Crystal	Case	Theory	Remark	Result
dehydrated amorphous SiO2 with strained, exposed Si sites and 1.4 free OH/nm²	C atom (bonded to 2 H and 2 C; the lower in binding energy of 2 such) of intact adsorbed BuSH, coverage 0.69 per nm²	HSE06 ΔSCF on r2SCAN+rVV10 geometries	its lab check passed, but had no case like this; one small patch, and a learned potential made the glass; the surface is metastable, as it has a lower form	core-level C 1s binding energy (from the vacuum level of the adsorbate-free surface, calibrated to one measured line) 290.76 eV
bare TiN(100)	C atom (bonded to 3 H and O) of intact adsorbed SiMe3(OMe), coverage 0.86 per nm²	r2SCAN ΔSCF on r2SCAN+rVV10 geometries	its lab check passed, but had no case like this; the hole is probably overscreened in this small cell	core-level C 1s binding energy (from the Fermi level, calibrated to one measured line) 287.79 eV
amorphous Si3N4 with 4.3 NH2 and 4.3 NH per nm²	C atom (bonded to H and 2 C; one of 3 alike) of intact adsorbed pyridine, coverage 0.86 per nm²	PBEsol ΔSCF on r2SCAN+rVV10 geometries	its lab check passed, but had no case like this; one small patch, and a learned potential made the glass; the surface is metastable, as it has a lower form; less sure, as electrons probably drifted into a level that the hole pulls down	core-level C 1s binding energy (from the vacuum level of the adsorbate-free surface, calibrated to one measured line) 289.75 eV
half-monolayer (2×1) phase of O in triply coordinated sites on Mo(110)	C atom (in C3H3N2; bonded to 2 N, and to 2 Mo of the surface) of reacted imidazole (split into C3H3N2 (on Mo) and H (on Mo)), coverage 0.89 per nm²	r2SCAN ΔSCF on r2SCAN+rVV10 geometries	its lab check passed, but had no case like this; other products may be lower	core-level C 1s binding energy (from the Fermi level, calibrated to one measured line) 285.15 eV
bare (111)-oriented iridium surface	C atom (bonded to H and 2 C, and to 2 Ir of the surface; C-C 1.47 to 1.51 Å, C-surface Ir 2.21 to 2.54 Å) of intact adsorbed CoCp2, coverage 0.98 per nm²	RPBE ΔSCF on r2SCAN+rVV10 geometries	its lab check passed, but had no case like this; partly dissociated, with a bond stretched by over 18%	core-level C 1s binding energy (from the Fermi level, calibrated to one measured line) 284.29 eV
gaseous hydroxytrimethylsilane (SiMe3(OH))	C atom (bonded to 3 H and Si; one of 3 alike), isolated molecule	PBEsol ΔSCF on r2SCAN+rVV10 geometries	-	core-level C 1s binding energy (from the vacuum level, calibrated to one measured line) 289.94 eV; core-level C 1s binding-energy shift (relative to C bonded to 4 H in gaseous CH4) -0.90 eV
bare monoclinic HfO2(-111)	C atom (bonded to 3 H and Si; one of 2 alike) of intact adsorbed SiMe2(NMe2)2, coverage 0.76 per nm²	HSE06 ΔSCF on r2SCAN+rVV10 geometries	its lab check passed, but had no case like this; at best metastable, as a reacted form is lower	core-level C 1s binding energy (from the vacuum level of the adsorbate-free surface, calibrated to one measured line) 289.60 eV
bare (0001)-oriented ruthenium surface	C atom (bonded to H, 2 C and Zr; one of 5 alike) of intact adsorbed ZrCp(NMe2)3, coverage 0.99 per nm²	r2SCAN ΔSCF on r2SCAN+rVV10 geometries	its lab check passed, but had no case like this; the hole is probably overscreened in this small cell; a charge-transfer final state, so the main line may lie higher	core-level C 1s binding energy (from the Fermi level, calibrated to one measured line) 285.16 eV
pristine RuAl (110) facet	C atom (bonded to H, C and S, and to Ru of the surface; one of 2 alike) of intact adsorbed thiophene, coverage 1.00 per nm²	PBEsol ΔSCF on r2SCAN+rVV10 geometries	its lab check passed, but had no case like this; at best metastable, as a reacted form is lower	core-level C 1s binding energy (from the Fermi level, calibrated to one measured line) 284.41 eV
hydroxylated β-Ga2O3(010) surface with 5.8 terminal and 5.8 bridging OH groups per nm²	C atom (in C9H24HfN3; bonded to 3 H and N; one of 3 alike) of the adsorbed product of the step O-H* + Hf(NEtMe)4 → O-Hf(NEtMe)3* + HNEtMe, coverage 0.73 per nm²	r2SCAN ΔSCF on r2SCAN+rVV10 geometries	its lab check passed, but had no case like this; the product may have lower forms	core-level C 1s binding energy (from the vacuum level of the adsorbate-free surface, calibrated to one measured line) 289.78 eV
bare (111)-oriented copper surface	C atom (bonded to H, N and C; one of 2 alike) of intact adsorbed pyridine, coverage 1.14 per nm²	r2SCAN ΔSCF on r2SCAN+rVV10 geometries	its lab check passed, but had no case like this	core-level C 1s binding energy (from the Fermi level, calibrated to one measured line) 285.33 eV
hydroxylated α-Al2O3(0001), with 15.3 bridging OH per nm²	C atom (in C13H17HfO; bonded to 3 C and Hf) of the adsorbed product of the step O-H* + Hf(MeCp)2Me(OMe) → O-Hf(MeCp)2(OMe)* + CH4, coverage 0.73 per nm²	r2SCAN ΔSCF on r2SCAN+rVV10 geometries	its lab check passed, but had no case like this; the product may have lower forms	core-level C 1s binding energy (from the vacuum level of the adsorbate-free surface, calibrated to one measured line) 288.56 eV
clean m-ZrO2(-111)	C atom (bonded to 3 H and O) of intact adsorbed MeOH, coverage 0.75 per nm²	HSE06 ΔSCF on r2SCAN+rVV10 geometries	its lab check passed, but had no case like this	core-level C 1s binding energy (from the vacuum level of the adsorbate-free surface, calibrated to one measured line) 291.76 eV
bare amorphous InGaZnO4	C atom (in C2H6N; bonded to 3 H and N; one of 2 alike) of reacted ZrCp(NMe2)3 (split into C9H17N2Zr (on O and Zn) and C2H6N (on Ga)), coverage 0.86 per nm²	PBEsol ΔSCF on r2SCAN+rVV10 geometries	its lab check passed, but had no case like this; one small patch, and a learned potential made the glass; other products may be lower	core-level C 1s binding energy (from the vacuum level of the adsorbate-free surface, calibrated to one measured line) 290.96 eV
bare (110)-oriented tungsten surface	C atom (in C8H24N4Ta; bonded to 3 H and N; C-N 1.46 Å) of reacted Ta(NMe2)5 (split into C8H24N4Ta (on W) and C2H6N (on W)), coverage 0.88 per nm²	PBEsol ΔSCF on r2SCAN+rVV10 geometries	its lab check passed, but had no case like this; other products may be lower	core-level C 1s binding energy (from the Fermi level, calibrated to one measured line) 285.49 eV
dimerized Si(100) (2×1) with a monolayer of F, one on each dimer atom	C atom (bonded to 3 H and Si; one of 3 alike) of intact adsorbed SiMe3(NMe2), coverage 0.85 per nm²	HSE06 ΔSCF on r2SCAN+rVV10 geometries	its lab check passed, but had no case like this	core-level C 1s binding energy (from the vacuum level of the adsorbate-free surface, calibrated to one measured line) 290.41 eV
gaseous isopropoxodimethylaluminium (AlMe2(OiPr))	C atom (bonded to 3 H and Al; one of 2 alike), isolated molecule	PBEsol ΔSCF on r2SCAN+rVV10 geometries	its lab check passed, but lacked some of these elements	core-level C 1s binding energy (from the vacuum level, calibrated to one measured line) 289.63 eV; core-level C 1s binding-energy shift (relative to C bonded to 4 H in gaseous CH4) -1.21 eV